First-principles data

We ran HSE06 on r2SCAN geometries on an O atom (bonded to 3 In and 1 Zn at 2.01 to 2.26 Å) in amorphous In-Ga-Zn oxide (In:Ga:Zn = 2:3:1) (defect-free, quenched sample 3) (remark: such values missed their lab check; a learned potential made the glass) and found that its quadrupole coupling C_Q of ¹⁷O is -1.93 MHz. We ran HSE06 hybrid DFT on a N monovacancy adjacent to Si substituting for B in hexagonal boron nitride (at the measured lattice, charge +1, spin 1/2, about C2 symmetry, nucleus: N with 3 B at 1.42 to 1.47 Å, 1.42 Å from the atom with the most spin, mean of 2 alike) and found that its net p spin on the atom (in its PAW sphere) is 0.003 electrons.